Calculations on Fe(N2H5)2(SO4)2 (No. 2) with r2SCAN+U+rVV10 (remark: without LO-TO splitting) yield a highest optical phonon frequency at Γ of 3456 cm^-1.